Crystal & System & Method & Result \\
\hline
CH3CH2C on the (10-11) surface of ruthenium & - & rev-vdW-DF2 & net Bader charge of the adsorbate -0.52 e; adsorption-induced work function change at a coverage of one adsorbate per 0.93 nm² -0.44 eV; highest harmonic vibrational frequency of the adsorbate 3010 cm-1 \\
NH2 adsorbed on Mo(110) with a precoverage of 1.7 (CH3)3CN nm⁻² & A = 1.75 nm² & rev-vdW-DF2 & net Bader charge of the adsorbate -0.52 e; work function change upon adsorption, ΔΦ -0.13 eV; highest harmonic vibrational frequency of the adsorbate 3397 cm-1 \\